Calculated properties

Crystal  Space group  Functional  Result  measured
In5GaP6  Pm  PET-OMat-S+D3(BJ) (machine-learned potential)  shear modulus (VRH average) 32.26 GPa; Young's modulus E in the Hill approximation 83.32 GPa  -
AgInAsCl  I2_12_12_1  PET-OMat-S (machine-learned potential)  shear modulus (VRH average) 9.05 GPa; Young's modulus E in the Hill approximation 21.79 GPa  -
RuO2  Pa-3  SevenNet-l3i5 (machine-learned potential)  shear modulus (VRH average) 92.71 GPa; Young's modulus E in the Hill approximation 251.6 GPa; elastic constant C11 394.0 GPa; elastic constant C12 241.7 GPa; elastic constant C44 105.8 GPa; polycrystalline Poisson's ratio ν (Hill average) 0.357  C44 144 GPa (cubic Pa-3, Brillouin scattering)
rock-salt TiN  -  PET-OMAD-S (machine-learned potential)  shear modulus (VRH average) 166.3 GPa; Young's modulus E in the Hill approximation 417.1 GPa; elastic constant C11 594.8 GPa; elastic constant C12 126.8 GPa; elastic constant C44 131.9 GPa; polycrystalline Poisson's ratio ν (Hill average) 0.254  shear modulus 192 GPa (cubic), Young's modulus 450 GPa (298 K), C11 625 GPa (cubic), C12 165 GPa (cubic), C44 163 GPa (cubic), Poisson's ratio 0.19 (polycrystal, 298 K)